First-principles data

According to one-shot HSE06 on r2SCAN+rVV10 orbitals and geometries, a free-standing ZrO2 slab (parent phase: monoclinic P21/c, orientation: (-111), cation layers: 6) (bare, doped with 1 N for O and 1 F for O per 44 Å² cell, dopants in the second cation layer) (remark: not checked against measurements; the k-mesh can miss a band edge) has an ionisation energy (face near the dopants) of 7.68 eV, an ionisation energy (far face) of 7.60 eV, an electron affinity (face near the dopants) of 2.59 eV, an electron affinity (far face) of 2.50 eV and a theoretical band gap (counting any surface states) of 5.09 eV.